Simulation summary

Cd (111) (#225), d_slab = 17.7 Å by GGA-PBE => average DOS within approximately ±0.2 eV of the Fermi level 0.330 states/eV per atom
MnCoAs₂ (100) (#31), d_slab = 3.4 Å by SevenNet-0 (machine-learned potential) => surface energy γ 0.74 J/m2
Ge₃Si₃N₈ (#146), substitutional O on the N site (ON) (next to 2 Ge and 1 Si), 1/16 substitution by LAK => total spin moment per cell 1 μB, max. atomic spin moment ms 0.362 μB
BiSbSe₂Te (#160), neutral Bi on the Sb site (BiSb), cell size N_atoms = 35 by PBE+D3(BJ) => mean outward relaxation of the nearest neighbours around the defect 0.059 Å, largest host-atom relaxation distance 0.094 Å
Al2SbP (R3m) by HSE06 => calculated E_gap 1.18 eV
NiFeB₂ (010) (#31), d_slab = 20.8 Å by GGA-PBE (remark: doubtful) => average DOS within approximately ±0.2 eV of the Fermi level 0.569 states/eV per atom
AlAg (11-20) (#187), d_slab = 8.8 Å by GGA-PBEsol => surface energy γ 1.09 J/m2
thenardite (Na2SO4) (Fddd), (010) surface, 12.2 Å film by LDA => calculated smallest direct gap 4.277 eV
ZnHgTe₂ (11-20) (#156), d_slab = 4.4 Å by GGA-PBEsol => average nearest-neighbour interatomic distance 2.605 Å, film thickness measured between the outermost atomic centers 2.910 Å, min. internuclear distance 2.559 Å
Ga₂In₂SSe₃ (#156), substitutional Pb on the Ga site (PbGa) (next to 1 In and 3 Se), biaxially strained by +1% in the ordered crystal's own (0001) plane, 1 out of 8 by PET-OMat-S+D3(BJ) (machine-learned potential) => substitution energy 1.17 eV
Zn2TeSe (P-4m2) by B3PW91 => calculated E_gap 2.06 eV [experimental value: ZnSe0.5Te0.5 (alloy, F-43m): band gap 2.3 eV]
AlPO₄ (001) (#4), d_slab = 4.5 Å by PET-MAD-S 1.6 (machine-learned potential) => surface energy γ 0.55 J/m2